Crystal  Space group  Method  Result
BaSi<sub>4</sub>O<sub>9</sub>  P321  HSE06 hybrid DFT  electronic permittivity 2.80; refractive index 1.67; birefringence 0.034; reflectance below the gap 0.064; electronic polarisability 14.7 Å³ per formula unit
Sr<sub>6</sub>YCr(BO<sub>3</sub>)<sub>6</sub>  R-3  r2SCAN+U  vibrational free energy (50 K) 88 meV/atom; vibrational free energy (100 K) 87 meV/atom; vibrational free energy (200 K) 78 meV/atom; vibrational free energy (298 K) 62 meV/atom; vibrational free energy (600 K) -18 meV/atom; vibrational free energy (1000 K) -175 meV/atom